First-principles data

P42/nmc tetragonal Hf0.25Zr0.75O2, Gd on 12.5% of cation sites, compensating O vacancies on 3.12% of O sites, stress-free, Zr21Hf7Gd4O62 SQS supercell, one configuration by r2SCAN+rVV10 => mean bond distance of O to its bonded neighbours 2.168 Å